DFT results

We ran RPBE on the (110) facet of fcc lanthanum (film 10.9 angstroms in thickness) (remark: doubtful: it includes the strain energy of another functional's geometry) and found that its surface energy is 0.63 J/m2.
When the (110) facet of CdNa<sub>2</sub>Pb (space group No. 216) (film 10.6 angstroms in thickness) is calculated with r2SCAN meta-GGA (remark: doubtful: it includes the strain energy of another functional's geometry), the surface energy is 0.39 J/m2.
We ran PET-OMAD-S (machine-learned potential) on the (100) facet of AgKS<sub>4</sub>Sb<sub>2</sub> (space group No. 5) (film 13.6 angstroms in thickness) and found that its surface energy is 0.10 J/m2.
We ran r2SCAN meta-GGA on the (001) facet of iridium monosilicide (space group No. 198) (film 9.5 angstroms in thickness) (remark: doubtful: it includes the strain energy of another functional's geometry) and found that its surface energy is 1.40 J/m2.
When the (010) facet of Cd<sub>3</sub>HgTe<sub>5</sub>Zn (space group No. 8) (film 6.8 angstroms in thickness) is calculated with PBE+D3(BJ) (remark: doubtful: it includes the strain energy of another functional's geometry), the surface energy is 0.38 J/m2.
When the (0001) surface of Lu (space group P63/mmc) (21.9 Å film) is calculated with DFT (PBE), the surface energy is 1.16 J/m2.
When the (0001) facet of Al<sub>2</sub>Cu (space group No. 164) (film 18.7 angstroms in thickness) is calculated with PET-MAD-S 1.6 (machine-learned potential), the surface energy is 1.03 J/m2.
We ran r2SCAN meta-GGA on the (11-20) facet of CoCuGe<sub>2</sub>Hf<sub>2</sub> (space group No. 160) (film 4.1 angstroms in thickness) (remark: doubtful: it includes the strain energy of another functional's geometry) and found that its surface energy is 2.03 J/m2.
We ran DFT (PBEsol) on the (100) facet of HfTi<sub>2</sub> (space group No. 12) (film 7.3 angstroms in thickness) and found that its surface energy is 1.88 J/m2.
We ran MACE-MPA-0 (machine-learned potential) on the (11-20) facet of In<sub>2</sub>N<sub>4</sub>ScY (space group No. 166) (film 5.0 angstroms in thickness) and found that its surface energy is 1.74 J/m2.
When the (11-20) surface of In2NP (space group R3m) (5.7 Å film) is calculated with DFT (PBEsol), the surface energy is 0.72 J/m2.
We ran PET-OMat-S (machine-learned potential) on the (010) surface of ZrCS (space group C2/m) (7.2 Å film) and found that its surface energy is 1.13 J/m2.
We ran DFT-LDA on the (10-10) surface of NiAg (space group R-3m) (4.7 Å film) (remark: doubtful: it includes the strain energy of another functional's geometry) and found that its surface energy is 1.84 J/m2.
We ran PET-OMat-S (machine-learned potential) on the (110) facet of Co<sub>2</sub>MoNb<sub>3</sub> (space group No. 42) (film 6.4 angstroms in thickness) and found that its surface energy is 2.52 J/m2.
We ran DFT (PBEsol) on the (110) facet of AgIn<sub>2</sub>Sn (space group No. 123) (film 9.4 angstroms in thickness) (remark: doubtful: it includes the strain energy of another functional's geometry) and found that its surface energy is 0.57 J/m2.
We ran DFT (PBE) on the (010) facet of Ge<sub>2</sub>NiPd (space group No. 26) (film 17.8 angstroms in thickness) (remark: doubtful: it includes the strain energy of another functional's geometry) and found that its surface energy is 1.35 J/m2.